SevenNet-0 (machine-learned potential) run on Ba₂IrO₃ in Immm, (001)-oriented surface, 13.3 Å film finished: surface energy γ = 0.22 J m-2
optB86b-vdW run on MgPdRhSc in F4̄3m, (110)-oriented surface, 4.5 Å film (remark: doubtful: it includes the strain energy of another functional's geometry) finished: surface energy γ = 1.53 J m-2
r2SCAN meta-GGA run on Si₂TaTi₂ in P4/mbm finished: cell volume per atom = 15.2 Å^3/atom
mBEEF run on Al₂Ni in I4/mmm, (100)-oriented surface, 4.0 Å film finished: work function = 4.54 eV
r²SCAN+rVV10 run on FeLiO₈W₂ in C2/c, Ni dopant on a Fe site (Ni_Fe), 1 in 4 (remark: not the ground state) finished: total magnetic moment per cell = 16 Bohr magnetons, maximum spin magnetic moment on a single atom = 4.023 Bohr magnetons
HSE06 hybrid DFT run on Al₄O₇Sr in C2/c, Au dopant on an Al site (Au_Al) (site 1 of 2), 1 in 8 finished: calculated largest gap near E_F = 2.912 eV, calculated E_gap (HOMO-LUMO) = 2.912 eV [measured: Al4O7Sr (C2/c): optical gap 5.11 eV (powder, doped with 15% Dy3+, combustion synthesis, UV absorption)]
DFT-LDA run on HfMn₄Ti₆Zr in I4/mmm finished: average DOS within approximately ±0.4 eV of the Fermi level = 1.255 states/eV per atom
HSE06 hybrid DFT run on CaO₃Ru in Pnma, (001)-oriented surface, 5.3 Å film (remark: doubtful: it includes the strain energy of another functional's geometry) finished: surface energy γ = 1.24 J m-2
OFR2 run on C₄HfSc₂Ta in P2/m, neutral Sc-on-Hf antisite (Sc_Hf), 32-atom cell, from the pure elements (remark: doubtful: it includes the strain energy of another functional's geometry) finished: formation energy = 1.50 eV
r2SCAN meta-GGA run on wurtzite BN, Cl dopant on a N site (Cl_N), 2.78% Cl (remark: doubtful: the cell's symmetry or starting geometry may have kept it from a lower structure) finished: total magnetic moment per cell = 1.919 Bohr magnetons, maximum spin magnetic moment on a single atom = 0.160 Bohr magnetons
BEEF-vdW run on CrB-type BTa, (100)-oriented surface, 4.9 Å film finished: work function = 4.39 eV [measured: BTa (Cmcm): work function 2.89 eV]
MS1 run on CaGeIr₂Si in I4mm, neutral Ca vacancy (V_Ca), 25-atom cell, from the pure elements (remark: doubtful: it includes the strain energy of another functional's geometry) finished: formation energy = 3.51 eV
DFT (PBEsol) run on InZn₅Zr₆ in Immm, (001)-oriented surface, 6.5 Å film finished: work function = 3.75 eV
HSE06 hybrid DFT run on Al₆As₅P in Cm, (010)-oriented surface, 12.0 Å film finished: calculated direct band gap = 2.204 eV
vdW-DF-C09 run on LaNi2GeN in Cmcm, (100) surface, 5.5 Å film finished: average DOS within approximately ±0.2 eV of the Fermi level = 0.909 states/eV per atom
DFT (PBEsol) run on B₂MnO₆Ti in R3̄, neutral Ti-on-Mn antisite (Ti_Mn), 40-atom cell, from the pure elements finished: formation energy = -2.18 eV